First-principles data

Sc2Zn2O5 in No. 164 was studied in r²SCAN+rVV10, where its me* equals 0.47 m_e.
Mg5ZnSe3Te3 in P3m1 (+1.5% biaxial strain in the (11-20) plane, other dimensions held) was studied in HLE17, where its me* equals 0.23 m_e.
GaSeS in No. 1 was studied in LDA, where its me* equals 0.22 m_e.
MoTlOCl4 in No. 5 was studied in TASK (remark: doubtful), where its me* equals 4.00 m_e.
ytterbium oxychloride (YbOCl) in No. 166 (uniaxial strain ε = -2% along [11-20]) was studied in r²SCAN+D3(BJ), where its me* equals 1.20 m_e.
Within HSE06, Pb2Zn4SSe5 in No. 156 is found to have a me* of 1.14 m_e.
C6H5BrN2 in P-1 (at 1 GPa) was studied in HSE06+D3 (remark: doubtful), where its me* equals 5.30 m_e.
Within r2SCAN, zinc selenide (ZnSe) in No. 136 (+1.5% biaxial strain parallel to (100), zero out-of-plane strain) is found to have a me* of 0.13 m_e. In experiments on unstrained ZnSe (zincblende, F-43m), the electron mass is 0.14 m_e.
Sc4S3Te3 in No. 8 was studied in LDA (remark: doubtful: the gap is so narrow that the bands may be inverted), where its me* equals 0.52 m_e.
Within LDA, a sheet of Hf3TeSeS4 (remark: doubtful) is found to have a me* of 0.34 m_e.
BaPrAlO4 in Cmcm was studied in r2SCAN (remark: doubtful), where its me* equals 9.08 m_e.
Within WC, Zn2MoO4 in No. 15 (uniaxially strained by +2.4% along [010], zero transverse strain) (remark: doubtful) is found to have a me* of 0.51 m_e.
Within rev-vdW-DF2, C2N2S3 in No. 62 is found to have a me* of 0.90 m_e.
Within LDA, Sc2CF2 in R-3m (+1.5% shear strain between [11-20] and [0001]) (remark: doubtful) is found to have a me* of 0.62 m_e.
Within r2SCAN, CaOF in No. 12 (+2.4% biaxial strain parallel to (001)) is found to have a me* of 1.29 m_e.
Within r2SCAN, Mg2Zn3S5 in No. 44 (uniaxial strain ε = -1% along [010]) is found to have a me* of 0.23 m_e.
Within SG4, Rb2AsGeH in P21/m (remark: doubtful: the gap is so narrow that the bands may be inverted) is found to have a me* of 0.17 m_e.
Within rev-vdW-DF2, GeP4S7 in P-3m1 is found to have a me* of 0.25 m_e.
A sheet of WMoO6 (+0.8% biaxial strain in its plane) was studied in LDA+SOC, where its me* equals 0.64 m_e.
Within rev-vdW-DF2, SiH8 in No. 119 (external pressure of 1 GPa) (remark: doubtful) is found to have a me* of 0.75 m_e.
Within r2SCAN, yttrium(III) selenide (Y2Se3) in No. 148 is found to have a me* of 0.80 m_e.
Within PBEsol+D3(BJ), C6H4S4 in No. 14 (external pressure of 4.5 GPa) is found to have a me* of 1.00 m_e.
Within GFN1-xTB (tight binding), B4N3P in No. 38 is found to have a me* of 1.46 m_e.
Hg2Zn5Se7 in No. 119 was studied in r2SCAN, where its me* equals 0.08 m_e.